Simulation summary

1. RuCl2(CO)3 adsorbed on the Ru(0001) surface precovered with 15.7 × 10^14 Zn atoms/cm², slab cell with a surface area of 1.59 nm²: rev-vdW-DF2 (remark: this method missed its lab check on clean surfaces; it may split as it lands) adsorption energy (negative if bound) -2.20 eV
2. SiHCl3 adsorption on Si0.5Ge0.5(100), each dimer OH-terminated at Si and H-terminated at Ge, in an alternating (zigzag) arrangement along the row, molecular adsorption, coverage 0.82 nm⁻²: rev-vdW-DF2//r²SCAN+rVV10 (remark: not checked against measurements; one random arrangement of the alloy; at best metastable, as a reacted form is lower in r2SCAN+rVV10) adsorption energy (negative if bound) -0.43 eV
3. fluorinated wz-ZnO(10-10) (11.9 F/nm²) with adsorbed H2, molecular adsorption, coverage 0.75 nm⁻²: RPBE-D3//r²SCAN+rVV10 (remark: not checked against measurements; the surface is metastable, as it has a lower form) adsorption energy (negative if bound) -0.10 eV
4. TiI4* on Al3Ti(110) (Al-terminated) with 17.9 Ti per nm² pre-adsorbed, slab cell with a surface area of 1.4 nm²: rev-vdW-DF2 (remark: this method missed its lab check on clean surfaces; the program warned about an electronic state; it may split as it lands) adsorption energy (negative if bound) -7.10 eV, change in adsorption energy from the clean surface (positive if weaker) -4.66 eV